Calculated properties

With r²SCAN, we obtain for hexagonal GaN (space group No. 186) (wurtzite structure, in shear on (0001) along [2-1-10], other stresses relaxed) a d(Ga–N) of the most stretched bond at shear strain γ = 0% of 1.949 Å, a d(Ga–N) of the most stretched bond at shear strain γ = 1.4% of 1.951 Å, a d(Ga–N) of the most stretched bond at shear strain γ = 3.5% of 1.955 Å, a d(Ga–N) of the most stretched bond at shear strain γ = 7% of 1.962 Å, a d(Ga–N) of the most stretched bond at shear strain γ = 10.5% of 1.971 Å and a d(Ga–N) of the most stretched bond at shear strain γ = 14% of 1.981 Å.